According to DFT-r2SCAN, CrCu3Li4O8 (R-3m, #166) has an energy offset ΔE to the next same-spin valence band of 0.01 eV.

At the r2SCAN+rVV10 level, SnCeCsSe3 (P21/m, #11) shows an energy offset ΔE to the next same-spin valence band of 0.00 eV and a separation of the valence-band edges of the two spin channels of 0.85 eV.

According to r2SCAN+rVV10, Ag3Ru(NH3)6(CN)6·2H2O (P-1, #2) has an energy offset ΔE to the next same-spin valence band of 0.01 eV and a separation of the valence-band edges of the two spin channels of 0.08 eV.

At the r2SCAN+U level, LiMnSO4F (P-1, #2) shows an energy offset ΔE to the next same-spin valence band of 0.03 eV.